First-principles data

Crystal  Space group  Case  Method  Remark  Result
Mo_3 cluster on a 1T-HfS2 monolayer  -  most favorable adsorption geometry found, cluster unreacted with the surface  PBEsol  the same calculation in r2SCAN+rVV10 missed its lab check; rests on an intact structure that is metastable against reacting with the surface  cluster binding energy per atom vs. separated adatoms on the surface (positive = bound) -0.07 eV; reaction energy for cluster(N) → cluster(N−1) + isolated adatom, all adsorbed 0.69 eV; energy per atom above the bulk-metal reference 2.56 eV; mean adsorption energy per atom relative to free atoms (positive = exothermic) 4.56 eV
polar orthorhombic (Pca21) Hf0.5Zr0.5O2 with Ca on 6.25% of the cation sites and W on 6.25% of the cation sites  -  stress-free, one quasi-random Hf14Zr14Ca2W2O64 cell  HSE06  not checked against measurements  theoretical bandgap energy (counting any defect levels) 4.2 eV
SrTl  Pm-3m, #221  crystal structure from r2SCAN  PBEsol  -  ballistic-limit conductance per cross-sectional area, current crossing the (001) plane 0.457 ×10¹⁵ S/m²; ballistic-limit conductance per cross-sectional area, current crossing the (110) plane 0.554 ×10¹⁵ S/m²; ballistic-limit conductance per cross-sectional area, current crossing the (111) plane 0.601 ×10¹⁵ S/m²
N on O's site in amorphous In-Zn oxide (In:Zn = 1:3)  -  charge +1, as N bonded to an O, with O bonded to In at 2.16 Å, In at 2.33 Å, Zn at 2.49 Å, and N bonded to Zn at 1.91 Å, Zn at 1.96 Å, Zn at 2.00 Å  r²SCAN  a learned potential made the glass; the holes would rather be in the valence band  O–N bond distance 1.553 Å; highest harmonic frequency from a partial Hessian of the defect atoms only 710 cm^-1; Bader charge on that O atom -0.90 e; Bader charge on that N atom -0.87 e
thermal ALD of IrSi on Si-terminated IrSi(011) (axes b < a < c) from IrCl(CO)3, then Si2Cl6, then H2  -  doses: 10 Pa for 2 s then 100 Pa for 10 s then 100 Pa for 10 s, with 5 s purges  a mean-field microkinetic model on r2SCAN+rVV10//rev-vdW-DF2 (worse than guessing on published processes)  this model missed its lab check; growth from the precursor alone may be false; the model has no sink for the precursor's carbon, so any that stays limits growth; some by-products' volatility is assumed; saturation is unsure, as dense layers rebuild the surface; no growth of IrSi, with solid C favoured; that may be false, as this functional puts deposition too far uphill  net number of Ir atoms deposited per unit area per cycle at 100 °C 0.00 atoms/nm²; net number of Si atoms deposited per unit area per cycle at 100 °C 0.00 atoms/nm²
diamond cubic Si  Fd-3m, #227  Pd_Si defect  HSE06  a further charge may be stable  highest thermodynamically stable charge state 0.00 e; lowest stable charge state -1 e
HCHO adsorbed on Al/Rh-terminated RhAl(110)  -  -  rev-vdW-DF2  -  change in zero-point energy upon adsorption 0.09 eV; Bader charge on the adsorbate (net) -0.83 e; work-function difference between the surface with and without the adsorbate, one adsorbate per 1.01 nm² -0.15 eV; highest harmonic wavenumber of the adsorbate 3006 cm^-1
hydroxylated wurtzite ZnO(0001), with 5.6 bridging OH per nm², after replacing 5.5 OH per nm² by F  -  reaction OH(surface) + HF(g) → F(surface) + H2O(g), 1.08 nm² cell  RPBE//r2SCAN+rVV10  not checked against measurements; the polar slab has an unscreened field  average reaction energy from zero to this coverage -0.43 eV; mean differential reaction energy over the coverage step from 3.7 per nm² to this coverage -0.33 eV
amorphous In-Ga-Zn-O (In:Ga:Zn = 2:1:2)  -  In atom (bonded to 6 O; 2.62 Å from the defect) at an O vacancy holding one H (charge +1; as H on metal; the missing O was bonded to 2 In and 2 Zn; nearest metals Zn at 1.8 Å, Zn at 1.9 Å, In at 2.2 Å, In at 2.6 Å and Ga at 3.4 Å)  LAK on r2SCAN geometries  such values missed their lab check, which had only other elements; a learned potential made the glass  quadrupole coupling constant C_Q of ¹¹⁵In 216 MHz
Si at a subsurface interstitial site of Mo(111)  -  1.9 silicon atoms per nm², in the most stable of the sites lying 2.15 to 4.3 Å under the surface  RPBE on rescaled rev-vdW-DF2 geometries  the same calculation in rev-vdW-DF2 missed its lab check on pure metals  absorption energy (Si taken from solid Si, negative if exothermic) 4.53 eV; energy with respect to surface-adsorbed Si 6.12 eV
wurtzite Al0.67Sc0.33N with Zn on 12.5% of the cation sites and compensating vacancies on 4.17% of the N sites  -  stress-free, one quasi-random Al26Sc16Zn6N46 cell, uniform polarization reversal through the layered hexagonal structure  LDA  the same calculation in r2SCAN+rVV10 missed its lab check; real films switch at far lower fields  intrinsic switching field from the maximum slope of the energy path, forward 8.8 MV/cm; E_c (intrinsic, max. path slope, backward) 3.7 MV/cm
amorphous SiO2 with 4.1 OH per nm², carrying the product of O-H* + Ru(EtCp)(dmpd) → O-Ru(EtCp)* + Hdmpd  -  reaction Ru(EtCp)* + H2 → RuH(EtCp)* + H* (with that H on an atom that held the fragment), 1.45 nm² slab cell, gas phase at 10 Pa  transition-state theory on rev-vdW-DF2//r2SCAN+rVV10  not checked against measurements; one patch of a glass that a learned potential made; the precursor's own reaction is doubtful; the product can fall back, so it assumes a further step that takes 1 s; the product is barely a minimum; the reference surface isn't in its lowest form; the reference surface relaxed to a lower form; the slab has a lower form  log10 of the site-normalized net reaction rate in s⁻¹ at 150 °C, with competing channels neglected -17.6; log10 of the site-normalized net reaction rate in s⁻¹ at 250 °C, with competing channels neglected -16.3; log10 of the site-normalized net reaction rate in s⁻¹ at 350 °C, with competing channels neglected -15.4; log10 of the site-normalized net reaction rate in s⁻¹ at 450 °C, with competing channels neglected -14.7
H3O⁺-promoted acid hydrolysis of the Si-Cl bond of the halogen-etched Si model cluster SiH2(SiH3)-Cl in water  -  extra explicit waters: 3, etchant: 1 M, mechanism: associative  r2SCAN-D4/SMD//B3LYP-D4  this method missed its lab check; probably too high, as the hydronium must stay beside the bond  relative Gibbs energy of the pre-reactive complex (25 °C, separated reactants as zero) 36.9 kJ/mol; ΔG_IM relative to the sum of the isolated reactants (adduct intermediate, T = 25 °C) 53.1 kJ/mol; Gibbs free energy of TS2 (Si–Cl bond cleavage with H transfer) relative to the separated reactants at 25 °C 59.8 kJ/mol; Gibbs energy ΔG of the post-reactive complex relative to the reactants at infinite separation (25 °C) 47.8 kJ/mol
SiH3OC(CH3)(CHC(CH3)(O))* on Rh(211)  -  -  optB88-vdW//rev-vdW-DF2  the same calculation in rev-vdW-DF2 missed its lab check on binding energies; a lower, chelated state may have been missed  harmonic Gibbs free energy of adsorption at 10 Pa and 200 °C -1.00 eV; harmonic Gibbs free energy of adsorption at 10 Pa and 300 °C -0.71 eV; harmonic Gibbs free energy of adsorption at 10 Pa and 400 °C -0.41 eV
bare amorphous HfO2  -  recoil ejection of O from the surface, 10.46 eV O recoil perpendicular to and away from the surface, outermost site, 2 O–Hf surface bonds, cell area 1.19 nm², 0 K, one run  r2SCAN molecular dynamics  a learned potential made the glass  attractive force drawing O back to the surface after 63.8 fs 0.32 eV/Å
bare W(110) slab  -  MoCl5 adsorbed on a full inhibitor layer of 3-hexyne (bound by hexyne → C6H9* + ½ H2; 3.4 per nm²), 1.48 nm² supercell  transition-state theory on r2SCAN+rVV10  not checked against measurements; each molecule is taken to wait as the bound ion; the adsorbed precursor is ionized, so this holds only at about one per cell; with estimated vibrations  Arrhenius E_a for molecular desorption at 400 °C 1.41 eV; log10 of the prefactor of molecular desorption in s⁻¹ at 400 °C 16.8; decadic logarithm of the molecular desorption rate constant in s⁻¹ at 250 °C 3.2; decadic logarithm of the molecular desorption rate constant in s⁻¹ at 400 °C 6.3; decadic logarithm of the molecular desorption rate constant in s⁻¹ at 550 °C 8.2
HN(CH3)2 adsorbed on the Al/Ni termination of NiAl(110)  -  -  rev-vdW-DF2  -  change in zero-point energy upon adsorption 0.07 eV; Bader charge on the adsorbate (net) -0.09 e; work-function difference between the surface with and without the adsorbate, one adsorbate per 0.94 nm² -1.14 eV; highest harmonic wavenumber of the adsorbate 3266 cm^-1
interstitial H near the interface of amorphous HfO2 on amorphous InGaZnO4  -  6.8 Å into the amorphous InGaZnO4 from interface 1, bonded to 1 O at charge +1, bonded to 1 O at charge -1, Fermi level at the VBM of amorphous InGaZnO4, against H2 molecules  HISS  one site in one model; the H stays a proton, with its electrons on the stack's own atoms; not checked against measurements  formation energy of the defect with charge q = -1 3.98 eV
bare Ru(0001) slab  -  reaction Hf(NMe2)4 → C8H23HfN4* + H* (by C-H scission; Hf(NMe2)4 = tetrakis(dimethylamido)hafnium) at a full inhibitor layer of aniline (bound by aniline → C6H6N* + ½ H2; 1.9 per nm²), less one molecule per cell,, 1.57 nm² slab cell, gas phase at 10 Pa  transition-state theory on r2SCAN+rVV10  not checked against measurements; with estimated vibrations  activation energy of the reaction from the adsorbed state, from the local Arrhenius slope at 250 °C 0.47 eV; log₁₀ of the Arrhenius prefactor for the surface reaction starting from the adsorbed state, in s⁻¹, at 250 °C 13.1; log10 of the forward rate constant from the adsorbed state (s⁻¹) at 250 °C 8.6; log10 of the reverse rate constant in s⁻¹ at 250 °C 2.6; log10 of the reactive uptake coefficient at 250 °C 0.0
a-InGaZnO4 obtained at a quenching rate of 270 K ps⁻¹  -  O atom (bonded to 2 Ga and 1 Zn; 3.79 Å from the defect) at an O vacancy (charge 0; the missing O was bonded to 2 In and 1 Ga; nearest metals Ga at 1.1 Å, In at 2.0 Å, In at 3.0 Å, Zn at 3.2 Å and In at 3.6 Å)  r²SCAN  not checked against measurements; a learned potential made the glass; includes a lasting rearrangement of the glass; with the core hole its sign may differ  initial-state O 1s core-level binding energy shift relative to the O average in the defect-free film -0.15 eV; initial-state O 1s core-level binding energy shift relative to the same atom in the defect-free structure -0.18 eV
intermediate species in the vapor-phase reaction between RhCl(CO)2 and SiH4 that yields Rh(SiH3)(CO)2 and HCl  -  singlet, whose only reacting bonds are the old Rh-Cl and the new Rh-Si, off the path  ωB97X-D3(BJ)  -  entropy relative to the separated reactants at 298 K and 1 bar -140.5 J/(mol K); Rh···H separation in the additional bonding contact between the reactants 1.57 Å; Rh–H Mayer BO (additional inter-reactant bond) 0.73; Hirshfeld group charge Q of the atoms originating from the first reactant 0.07 e
4-monolayer-thick MoSe2 film with AbA BcB CaC BcB stacking order  -  stacking order: bottom → top, anions: uppercase  LDA  not checked against measurements  VBM energy with the top-side vacuum level set to zero -5.158 eV; CB edge position vs. top vacuum level -4.313 eV
CoAl  Pm-3m, #221  freestanding 0.73 nm thick membrane with (111) surface orientation, made, thickness 9 atomic layers, two Al-terminated surfaces, T = 300 K, I ∥ [1-21]  r2SCAN on rescaled PBEsol geometries  not checked against measurements  width-normalized ballistic conductance 6.92 G₀/nm; specific ballistic conductance G_b/A 0.731 ×10¹⁵ S/m²; conductance per unit cross section relative to bulk in the ballistic limit 1.89; fraction of bulk conductivity at the same constant scattering time 1.50
Ni dissolved interstitially in low-k organosilicate glass (SiCOH) with two CH3 groups for every three Si  -  +2 charge state, Fermi level at the middle of the gap, averaged over supercells using the most stable site in each  r²SCAN  not checked against measurements; the glass is a bond-switching model  solution energy relative to bulk Ni 4.65 eV; solution energy (atomic Ni reference) 0.06 eV
amorphous In-Ga-Zn-O (In:Ga:Zn = 4:2:3)  -  O atom (bonded to 1 In and 3 Zn; 3.71 Å from the defect) at interstitial H (charge +1; as a hydroxyl; nearest metals Zn at 2.4 Å, Zn at 2.5 Å, Zn at 2.6 Å, In at 2.8 Å and In at 3.6 Å)  r²SCAN  such values missed their lab check; a learned potential made the glass; includes a lasting rearrangement of the glass  ¹⁷O quadrupolar coupling constant C_Q 2.34 MHz; η_Q 0.55
gas-phase reaction CdEt2 → CdEt + Et  -  -  PBE0-D3(BJ)  -  Cd-C bond length to the leaving ligand in the reactant 2.130 Å; total bond order to the leaving ligand (Wiberg-Mayer analysis) 0.55; k_rel (relaxed force constant) of the bond undergoing dissociation 183 N/m; net Bader charge on the leaving group in the reactant -0.35 e; vertical bond dissociation energy, electronic energy only 272 kJ/mol
hydroxyl-covered (0001) face of alpha-Al2O3 with 15.3 bridged OH groups/nm²  -  band of the bend of OH bonded to two Al (the 2nd highest in wavenumber of 3 such; 2 modes per cell) at the reacting site before the step O-H* + SiMe2(NMe2)2 → O-SiMe2(NMe2)* + HNMe2, cell area 1.4 nm²  r2SCAN+rVV10  such values missed their lab check in r2SCAN+rVV10; less sure, as it couples to atoms that were held  ω_harm (lowest mode of the band) 806 cm^-1; ω_harm (highest mode of the band) 818 cm^-1
ullmannite-type PdSbS  -  crystal structure from r2SCAN  r2SCAN + SOC  -  ballistic-limit conductance per cross-sectional area, current crossing the (001) plane 0.220 ×10¹⁵ S/m²; ballistic-limit conductance per cross-sectional area, current crossing the (110) plane 0.215 ×10¹⁵ S/m²; ballistic-limit conductance per cross-sectional area, current crossing the (111) plane 0.214 ×10¹⁵ S/m²
isolated neutral Sc–Ba atom pair  -  lowest-energy electronic solution found, head-on encounter, energy as E_CM  scalar-relativistic r2SCAN  not checked against measurements  minimum internuclear distance at a collision energy of 1000 eV 0.612 Å; minimum internuclear distance at a collision energy of 3000 eV 0.4277 Å
gas-phase reaction Bi(NMe2)3 + H2O → Bi(NMe2)2(OH) + HNMe2  -  -  ωB97M(2)//PBE0-D3(BJ)  not checked against measurements  molar enthalpy of reaction, Δ_rH_m, at 298 K -26.1 kJ/mol
gas-phase reaction Ta(NEtMe)5 → TaH(NEtMe)4 + MeN=CHMe  -  -  transition-state theory on r2SCAN-D4//PBE0-D3(BJ)  not checked against measurements  log10 k_uni (s⁻¹) in the high-pressure limit at 200 °C -4.4; log10 k_uni (s⁻¹) in the high-pressure limit at 300 °C -1.3; log10 k_uni (s⁻¹) in the high-pressure limit at 400 °C 0.9
fluorinated β-Ga2O3(010), with 11.6 F per nm²  -  ligand transfer F* + SnCl4 → Cl* + SnFCl3, which hands Cl to a top Ga atom (originally bonded to 3 F and 2 O), 1.37 nm² cell  transition-state theory on ωB97M-V//r2SCAN+rVV10  r2SCAN+rVV10 missed its lab check on barriers; a higher saddle may lie on the way; a lower path may exist; the barrier may be largely the molecule's release from another site; the products lie above the transition state; the surface is metastable, as it has a lower form  log10 of the rate coefficient in s⁻¹ for crossing the activation barrier from the adsorbed state, 150 °C 5.5; log10 of the rate coefficient in s⁻¹ for crossing the activation barrier from the adsorbed state, 250 °C 6.9; log10 of the rate coefficient in s⁻¹ for crossing the activation barrier from the adsorbed state, 350 °C 7.8